Simulation summary

We ran hybrid DFT (HSE06) on defect chalcopyrite ZnGa2Se4 (I-4) and found that its net magnetic moment is 0.00 μB per atom.
We ran r²SCAN+rVV10 on Mg2SeS (R-3m) and found that its net magnetic moment is 0.00 μB per atom.